Simulation summary

Crystal	Functional	d_min(adatom–Cu) at the lowest-energy adsorption site [Å]	Elevation above the unadsorbed surface's outermost atom at the energetically lowest site [Å]	Bader charge at the most stable site [e]	Magnitude of the adatom's Hirshfeld magnetic moment (spin only) at the lowest-energy site [μB]
single Pt atom adsorbed on the Cu(110) surface at a biaxial tensile strain of 1.5%	r2SCAN+rVV10	2.43	1.20	-0.60	0.00